Calculated properties

r²SCAN+rVV10 predicts that a neutral P atom on Si's site in clean silicon (001) surface with a 2×1 reconstruction (lateral cell area of 2.36 nm²) has a mean P-host bond distance (P in the 6th atomic layer) of 2.34 Å and a mean length of the P atom's bonds to the host (in the ninth atomic layer) of 2.34 Å.
r²SCAN+rVV10 gives the reaction P (adatom) + Ge (top layer) → P (top layer) + Ge (adatom) (incorporation of an adatom) on clean germanium (001) surface with a 2×1 reconstruction (lateral cell area of 2.56 nm²) a ⟨r⟩ of the P–host bonds with P in the adatom position of 2.36 Å and a d<sub>avg</sub>(P–host) for the bonds of top-layer P of 2.39 Å.
r²SCAN+rVV10 predicts that the reaction P (adatom) + As (top layer) → P (top layer) + As (adatom) (incorporation of an adatom) on otherwise bare Si(001)-2×1 surface with a full top layer of As atoms (lateral cell area of 2.36 nm²) has a ⟨r⟩ of the P–host bonds with P in the adatom position of 2.31 Å and a d<sub>avg</sub>(P–host) for the bonds of top-layer P of 2.31 Å.
r²SCAN+rVV10 predicts that a neutral P atom on As's site in clean GaAs(001)-c(4×4)α surface (lateral cell area of 1.28 nm²) has an average distance from the phosphorus atom in the uppermost atomic layer to the host atoms bonded to it of 2.38 Å, a mean length of the P atom's bonds to the host (in the second atomic layer (a fourfold site)) of 2.38 Å, a mean length of the P atom's bonds to the host (in the second atomic layer (a fourfold site next to two anions)) of 2.41 Å, a mean length of the P atom's bonds to the host (in the second atomic layer (a threefold site)) of 2.34 Å, a mean length of the P atom's bonds to the host (in the second atomic layer (a threefold site next to one anion)) of 2.35 Å and a mean length of the P atom's bonds to the host (in the fourth atomic layer) of 2.36 Å.